KNaCa₂Cl₂Br₄ in Amm2; PET-OMat-S (machine-learned potential); E_form -2.14 eV per atom
Sc₅YN₆ (scandium yttrium nitride) in P-3m1; HSE (remark: doubtful: it includes the strain energy of another functional's geometry); E_form -2.06 eV per atom